Simulation summary

Compound; System; Theory; Remark; Result
CH3CH2I* → CH2CH2I* + H* on Ir(111) already carrying 7.8 × 10¹⁴ CO/cm²; surface cell area 1.03 nm²; rev-vdW-DF2; "the barrier may be too high, as the path starts above the reactants' lowest state; the layer rearranges into a higher form than its reference, and a lower one may exist"; "C-H bond length in the transition state (breaking bond) 1.54 Å; abs(ν_imag) at the TS, rigid slab 793 cm^-1; q_Bader(ads) at the TS 0.37 e; ZPE correction to Ea,fwd -0.14 eV"
the aqueous cleavage of the Si-N bond of SiF2-NH in the ring SiF2NH(SiH2NH)3 (a cluster model of silicon nitride) by F⁻; 3 further explicit waters, etchant at 1 mol/L, associative path; ωB97M-V/SMD//B3LYP-D4; "this method missed its lab check; the change with temperature is unreliable; ωB97M-V's Si-N barriers are far below those from measured etch rates"; "Gibbs energy of activation at 80 °C taken as the largest increase from the reactants or any preceding minimum on or off the reaction path 64.8 kJ/mol; lg(k/s⁻¹) per bond from Eyring theory at 80 °C and c(etchant) = 1 mol/L 3.3"
otherwise H-covered Ge(001)-2×1; "reaction SiH2Cl* + H* → SiH2* + HCl(g) (elimination from an adsorbed fragment; the group's Cl leaves with the other site's H) at the two atoms of one dimer (Ge-SiH2Cl and Ge-H), 2.56 nm² cell"; ωB97M-V//r2SCAN+rVV10; "not checked against measurements; a lower path may exist"; E_act, measured from the start of the reaction coordinate 2.93 eV
the aqueous cleavage of the Si-O bond of Si(OH)2-O in the ring Si(OH)2O(SiH2O) (a cluster model of strained SiO2) by water (helped by NH3); 3 further explicit waters, etchant at 1 mol/L, associative path; PBE0-D3(BJ)/SMD//B3LYP-D4; this method missed its lab check; "Gibbs energy of activation at 25 °C taken as the largest increase from the reactants or any preceding minimum 24.6 kJ/mol; lg(k/s⁻¹) per bond from Eyring theory at 25 °C and c(etchant) = 1 mol/L 8.5"
clean Si(100)-p(2×2) surface with asymmetric dimers; "N atom (bonded to 2 C and Ta, and to Si of the surface; N-C 1.49 to 1.50 Å, N-Ta 2.18 Å, N-surface Si 2.00 Å) of intact adsorbed Ta(NMe2)5, θ = 0.85 nm⁻²"; PBEsol ΔSCF on r2SCAN+rVV10 geometries; "not checked against measurements; partly dissociated, with a bond stretched by over 18%; at best metastable, as a reacted form is lower"; N 1s core-level shift vs. N bonded to 2 C and Ta in gas-phase Ta(NMe2)5, averaged over 5 such atoms 2.39 eV
polar orthorhombic (Pca21) HfO2 with Y on 12.5% of the cation sites and compensating vacancies on 3.12% of the O sites; epitaxial constraint: polar phase (001), biaxial strain 0%, orientation of lowest energy for this phase, 1 SQS, Hf28Y4O62; LDA; not checked against measurements; calculated energy band gap (counting any defect levels) 3.84 eV
SiO2 layer on Si0.75Ge0.25(110) strained to match silicon in-plane; Si dangling bond (backed by three Si, a centre of the Pb family) near the interface, 0.7 Å into the Si0.75Ge0.25 from interface 2, total charge -1, reaction: Si-H + H in a bond of the channel → bare Si + H2; HSE06; "one path at one site in one model; the bonds that change differ from those named; this method missed its lab check"; "energy of the initial state relative to the neutral dangling bond alone, H2 in the gas and an electron at the conduction edge of Si0.75Ge0.25 0.69 eV; energy of the final state relative to the neutral dangling bond alone, H2 in the gas and an electron at the conduction edge of Si0.75Ge0.25 0.56 eV"
GaN(10-10), with one NH2 on each top Ga and one H on each top N; etch step *Ga + *NH + HF(g) + H2O(g) → *Ga-F + *NH-H + H2O(g) (HF splitting its H-F bond over Ga and NH, with H2O as the proton's relay), 0.99 nm² cell; RPBE//r2SCAN+rVV10; "not checked against measurements; a better way to the gas may need less; a lower path may exist"; overall activation barrier including desorption (largest uphill energy difference from any state to a later one) 2.86 eV
regular Si–Si bond with an extra F near the interface of SiO2 on Si0.5Ge0.5(001) at its own relaxed lattice constant; 0.7 angstroms inside the Si0.5Ge0.5 from interface 2; r²SCAN; "one site in one model; a metastable level in HSE06; the same calculation in HSE06 missed its lab check"; Et − Ev (+1/0), Si0.5Ge0.5 0.18 eV
adsorbate-free Pt(111) surface; ordered monolayer of the phosphonic acid C12H27O3P (R-PO(OH)2 → RPO3H* + ½ H2, R = dodecyl), grafting density 5 molecules/nm², 1 per simulation cell; optB88-vdW on rev-vdW-DF2 geometries; "this kind of calculation missed its lab check; such changes were mostly too negative; noisy by about 0.05 eV; includes a rearrangement of the surface"; ΔΦ -2.30 eV
unpassivated (001) face of β-Mo2N; ordered monolayer of the carboxylic acid C19H38O2 (R-COOH → RCOO* + ½ H2, R = octadecyl), grafting density 5.54 molecules/nm², 1 per simulation cell; rev-vdW-DF2; "not checked against measurements; r2SCAN+rVV10's magnetism here may be an artefact"; work function of the bare surface 4.13 eV
bare C54-TiSi2(001); "surface Si atom (bonded to 4 Ti and 3 Si, and to Zn of the adsorbate; level with the adsorbate-free surface's top heavy atom; one of 2 alike) beside intact adsorbed ZnMe2, coverage 0.64 per nm²"; PBEsol ΔSCF on r2SCAN+rVV10 geometries; "its lab check passed, but had no case like this; the thin slab distorts; the surface is metastable, as it has a lower form"; "Si 2p3/2 core-level binding energy relative to EF (calibrated against one experimental peak) 99.17 eV; binding energy offset of the silicon 2p3/2 photoemission peak from the substrate's own peak 0.02 eV"